Simulation summary

BeSiSb₂ [I-42d] was studied in DFT (r2SCAN), where its E_f equals 0.04 eV/atom. Within DFT (r2SCAN), the (100) surface of Ca3Zn [Pnma] (7.9 Å film) is found to have a nearest-neighbor distance averaged over all atoms of 3.200 Å, a film thickness (nucleus to nucleus) of 6.189 Å and a separation of the closest pair of atoms of 3.183 Å. HfTi₃Zr₈N₄ [C2/m] was studied in DFT (r2SCAN), where its electronic DOS in a window of about ±0.4 eV centered on the Fermi energy equals 0.634 states/eV per atom and its ΔH_mix relative to HfZr₂N (Immm) and TiZr₂N (Immm) equals 7.109 meV/atom. A Ge atom occupying an In lattice site (next to 6 Pd) in Y₂PtPd₃In₂ [P3m1] (sublattice concentration 1/8) was studied in DFT-PBEsol, where its ΔE_sub equals -0.06 eV. Within DFT-PBEsol, a neutral Rh vacancy (12-fold site) in Rh3Ge2 [P-3m1] (30-atom cell) (remark: doubtful) is found to have an electronic DOS in a window of about ±0.4 eV centered on the Fermi energy of 0.327 states/eV per atom. Mo3SnS4Se4 [P3m1] was studied in GFN1-xTB (tight binding), where its electronic DOS in a window of about ±0.4 eV centered on the Fermi energy equals 0.185 states/eV per atom. Within r²SCAN+D3(BJ)-ATM, Sn₂OFBr(110) [Cmme] (film thickness 10.3 Å) is found to have an ionization energy of 5.48 eV. Within rev-vdW-DF2, TiSn2S2SeTe3 [P1] is found to have a volume per atom of 27.7 Å^3/atom. Within DFT-PBEsol, Ba2ZnH6 [Fmmm] (remark: doubtful: it relaxed to a cell whose proportions differ from the given one's by over 8%) is found to have a volume per atom of 13.0 Å^3/atom. The (100) surface of Cs2PdI2Cl4 [I4/mmm] (8.0 Å film) was studied in DFT-PBEsol, where its ionization energy equals 6.28 eV. Within SevenNet-l3i5 (machine-learned potential), neutral La on the Ca site in CaLa₂Te₃ [P-3m1] (24 atoms per supercell, pure elements as reference) is found to have a formation enthalpy of 0.17 eV. Within MACE-MPA-0 (machine-learned potential), a neutral Ni-on-As antisite in SrNi4SbAs2 [P4/mmm] (32-atom cell, from the pure elements) is found to have a formation enthalpy of 1.71 eV. Within HISS, a sheet of ZrTeHI [R3m] (2L) is found to have a theoretical direct band gap of 1.495 eV and a hole conductivity effective mass (directional harmonic mean) of 0.583 m0. GaAl₄N₅ [I-4] was studied in HSEsol, where its theoretical electronic band gap equals 4.51 eV. HgZn₆S₅Se₂ [Cm] was studied in DFT (LDA), where its theoretical gap between the highest occupied and lowest unoccupied levels equals 0.087 eV. Within r²SCAN+D4, orthorhombic AgInS₂(100) (film thickness 3.5 Å) is found to have an ionization energy of 5.84 eV. Within DFT-PBEsol, Be₂SnSiP₄(100) [I-4] (film thickness 7.8 Å) is found to have an E_surf of 1.20 J m⁻². Sc₈As₃SeS₄ [R-3m] was studied in DFT (r2SCAN), where its electronic DOS in a window of about ±0.4 eV centered on the Fermi energy equals 0.416 states/eV per atom. HfRh₂Cu [P4/mmm] was studied in DFT (r2SCAN), where its lattice parameter a equals 3.999 Å and its cell parameter along the c axis equals 3.638 Å. Within MACE-MPA-0 (machine-learned potential), La4OsRhFe2Si8 [Cm] is found to have a volume per atom of 18.7 Å^3/atom. Hf₄CN(110) [I4₁md] (film thickness 10.7 Å) was studied in hybrid DFT (HSE06), where its theoretical electronic band gap equals 0.00 eV. Within DFT (r2SCAN), Co12NiPd3 [P-6m2] (remark: doubtful: it includes the strain energy of another functional's geometry) is found to have a ΔH_mix relative to Co₃Ni (P-6m2) and Co₃Pd (P-6m2) of 3.406 meV/atom. Within DFT (r2SCAN), neutral Ga on the Sb site (site 3 of 4) in InGa₄AlSb₆ [Cm] (periodic cell with 36 atoms) is found to have a mean radial displacement of the defect's first coordination shell (positive outward) of -0.164 Å and a largest displacement of a host atom of 0.232 Å. Within hybrid DFT (HSE06), the (001) surface of Sc6FeZn5 [Immm] (13.7 Å film) (remark: doubtful: it includes the strain energy of another functional's geometry) is found to have an E_surf of 1.42 J m⁻².